First-principles data

## vanadium nitride in I4/mmm, same cell size and shape as MnN
r2SCAN results
average nearest-neighbor distance ⟨dNN⟩: 2.075 Å
mean bond length between the V site and its 6 nearest neighbours: 2.097 Å

## Ta3CoBi in P2_1/m, same cell size and shape as Zr3CoBi
r2SCAN results
average nearest-neighbor distance ⟨dNN⟩: 2.616 Å
mean radius of the first coordination shell around the tantalum site: 2.873 Å

## rhombohedral LaCuO3, (0001) plane strained biaxially by +1%, remaining dimensions unchanged
r2SCAN results
average nearest-neighbor distance ⟨dNN⟩: 2.067 Å
smallest first-neighbour distance of copper: 1.965 Å
longest Cu bond length in the first coordination shell: 1.965 Å

## vanadium(III) oxychloride, nanosheet, both in-plane lattice constants changed by +1.2%
r2SCAN results
average nearest-neighbor distance ⟨dNN⟩: 2.114 Å
z_max − z_min of the atomic positions: 5.169 Å
smallest first-neighbour distance of chlorine: 2.382 Å
longest Cl bond length in the first coordination shell: 2.382 Å